compound & space group & system & theory & median phonon MFP for thermal transport [nm] & median group velocity of heat-carrying phonons [km/s] & median relaxation time τ of the heat carriers [ps] \\
\hline
double perovskite Ca$_{2}$ScSbO$_{6}$ & - & for T = 300 K & r²SCAN & 44 & 3.9 & 9.1 \\
CaAsP & Pm & for T = 600 K & r²SCAN & 11 & 2.6 & 3.4 \\
Ti6O & P-31c & at 600 K & r²SCAN & 11 & 3.4 & 3.4 \\
Sc6SeO12 & R-3 & at 600 K & r²SCAN & 15 & 4.6 & 3.0 \\